Simulation summary

When Cr at a Σ = 13 (31-40)[0001] symmetric tilt GB in hexagonal close-packed Ru (substituting for Ru 3.0 Å from the boundary plane, one solute atom per 0.83 nm²) is calculated with DFT-r2SCAN (remark: this method missed its lab check), the impurity segregation energy with respect to the substitutional position in bulk Ru (negative = attractive) is -0.10 eV.